DFT results

* trigonal Sb4AsTe7 (P-3m1): r²SCAN+rVV10 magnetic moment 0.00 Bohr magnetons per atom
* orthorhombic gallium vanadate (Cmcm), temperature: 300: r²SCAN+U largest principal value of the r2SCAN+U BTE lattice thermal conductivity tensor at 300 K 15.44 W m-1 K-1, average lattice thermal conductivity of the isotopically pure crystal at 300 K (BTE, r2SCAN+U) 12.86 W m-1 K-1, four-phonon scattering fraction for heat-carrying modes at 300 K from the Boltzmann transport equation with r2SCAN+U 3.5 %, mean free path at which the normalized cumulative κ_ph reaches 0.5 at 300 K in r²SCAN+U BTE calculations 56.0 nm, BTE-calculated LTC along the a axis at 300 K using r2SCAN+U 15.44 W m-1 K-1, lattice thermal conductivity along the b axis at 300 K (BTE, r2SCAN+U) 11.98 W m-1 K-1
* orthorhombic BaTm2NiO5 (Pnma): r²SCAN (remark: 4f moments left out) site magnetic moment (max.) 1.53 μB, saturation magnetization 0.00 T, lowest energy among non-FM spin configurations, referenced to FM -3 meV per magnetic atom
* cubic La3TiO (Pm-3m): r²SCAN+rVV10 crystallographic density D_x 6.19 g/cc, ΔE vs. competing phases 132 meV atom⁻¹, cohesive energy 5.21 eV/atom, density of states at the Fermi level 0.71 per eV per atom
* Mg2CdZn2Te5 (I-4m2): r²SCAN crystallographic density D_x 4.83 g/cc, ΔE vs. competing phases 15 meV atom⁻¹, cohesive energy 2.63 eV/atom
* orthorhombic Dy(CN2)F (Cmcm): r²SCAN+rVV10 formation energy per atom -1.94 eV/atom
* monoclinic CaSc2Te4 (C2/m): HSE06 with spin-orbit coupling difference between the direct and fundamental band gaps (HSE06+SOC) 0.44 eV, SOC-induced band gap narrowing (HSE06) 0.30 eV
* orthorhombic GdNpTe4 (Imm2): r²SCAN (remark: the magnetic order is undecided) site magnetic moment (max.) 7.03 μB, saturation magnetization 0.65 T, abs(P(E_F)) 71 %, lowest energy among non-FM spin configurations, referenced to FM 3 meV per magnetic atom
* cubic Th2IrAu (Fm-3m): r²SCAN crystallographic density D_x 14.68 g/cc, cohesive energy 6.26 eV/atom, density of states at the Fermi level 1.005 per eV per atom
* hexagonal Sc10Ge3Te3 (P-62m): r²SCAN incompressibility 82 GPa
* cubic GaTa3N4 (Pm-3m): r²SCAN average volume per atom 10.6 Å^3/atom
* BiIn2Se3 (Immm): r²SCAN+rVV10 incompressibility 52 GPa
* MgCd2Te3 (Imm2): at 0 K, r²SCAN+rVV10 maximum clamped Pockels coefficient r^S 5.16 pm/V, maximum clamped electro-optic figure of merit n³r 84.9 pm/V, clamped (n³r/ε)_max with ε along the field 9.23 pm/V
* monoclinic ZrVO4 (P2/c): r²SCAN+U, with HSE06's ε∞ highest zone-centre vibrational frequency including the LO shift 848 cm-1, highest principal index of refraction 2.45
* Sn2MoO6 (P42/mnm), (001) surface: r²SCAN E_surf 0.51 J m⁻²
* orthorhombic MgGaAl (Pnma): r²SCAN shear modulus G 30 GPa, elastic modulus 77 GPa
* cubic ordered Cd0.75Zn0.25S (P-43m): HSE06 calculated minimum direct band gap 2.33 eV
* orthorhombic Sr2SiSe2S2 (Ama2): PBEsol, with HSE06's band energies mobility of holes along the most favourable axis, computed using full matrix elements 11 cm² V⁻¹ s⁻¹, magnitude of the Seebeck coefficient at a hole concentration of 10¹⁸ cm⁻³ in that model 500 uV/K, HSE06 valence-band density-of-states mass 1.29 m_0, electron mobility weighted by the density-of-states effective mass to the power 3/2 15 cm² V⁻¹ s⁻¹, p-type weighted mobility μ_p(m_d*/m_0)^(3/2) 14 cm² V⁻¹ s⁻¹, ambipolar charge-carrier mobility (μ_amb) 13.6 cm² V⁻¹ s⁻¹
* monoclinic ordered BeSnAs1.5P0.5 (C2): PBEsol, with the gap widened to HSE06's electronic dielectric constant with a scissor shift to the HSE06 band gap 10.9, static dielectric constant with the band gap corrected to the HSE06 value 12.8
* rocksalt nickel(II) oxide: r²SCAN+U, with HSE06's ε∞ static dielectric constant ε_0 11.8; vs lab value: static permittivity = 12 (298 K, above 100 kHz)
* LiAcBi (P-6m2), (10-11) surface: r²SCAN+rVV10 E_surf 0.81 J m⁻²
* monoclinic CsIn5S8 (C2/m): strained cells' levels (r²SCAN, without spin-orbit coupling) deformation potential constant E_1 for electrons 3.4 eV
* beta-B2O3 (Cmc21), temperature: 300, grain: 1: Boltzmann equation in the hybrid HSE06 average lattice thermal conductivity at 300 K from the Boltzmann transport equation (HSE06) 122.36 W m-1 K-1, lattice contribution to the thermal conductivity at 300 K, minimized over direction (Boltzmann equation, HSE06 hybrid functional) 111.52 W m-1 K-1, κ_L,max/κ_L,min at 300 K (HSE06, BTE) 1.15, phonon ⟨Γ/ω⟩ at 300 K (HSE06, BTE) 0.32 %, relative coherence contribution to the lattice thermal conductivity at 300 K (BTE, HSE06) 0.30 %, average lattice thermal conductivity at 300 K for a grain size of 1 nm (BTE, HSE06) 2.78 W m-1 K-1; vs lab value: B2O3 (amorphous): thermal conductivity = 0.58 W/(m K) (300 K)
* Ba2ZnTeO6 (R-3m), element: Ba: harmonic phonons in HSE06 (as a correction to r²SCAN's) lowest ω_opt(Γ) from HSE06 (< 0 if imaginary) -56 cm-1, highest Γ-point phonon frequency without LO-TO splitting (HSE06) 778 cm-1, minimum phonon frequency over cell-doubling q-points from HSE06 (negative values denote imaginary frequencies) -55 cm-1, largest imaginary phonon frequency (HSE06, given as negative, 0 if none) -56 cm-1, HSE06 maximum phonon frequency ω_max 780 cm-1
* triclinic AgRu2V3O12 (P-1), gap: own, wavelength: 248, period: 100, width: 30, height: 150: r²SCAN+U, with independent particles real part of the film's complex refractive index at 248 nm 2.06, film k at 248 nm 1.19
* monoclinic Mg(IO3)2·H2O (P2_1/c): r²SCAN0 formation energy per atom -0.92 eV/atom
* tetragonal Ag2MgSiTe4 (I-4), temperature: 300: r²SCAN+rVV10 r2SCAN BTE lattice thermal conductivity along c at 300 K 0.77 W m-1 K-1
* chalcopyrite ZnSnAs2 (I-42d), (100) surface: r²SCAN+rVV10 E_surf 0.84 J m⁻²
* hexagonal SmCuSn (P6_3/mmc): r²SCAN average volume per atom 22.9 Å^3/atom
* La3Re2O10 (C2/m): r²SCAN formation energy per atom -2.87 eV/atom
* monoclinic Ti8ON3 (P2/m): r²SCAN calculated VBM–CBM gap 0.00 eV
* Y2MoO3(SeO3)3 (P-1): r²SCAN+rVV10 magnetic moment 0.00 Bohr magnetons per atom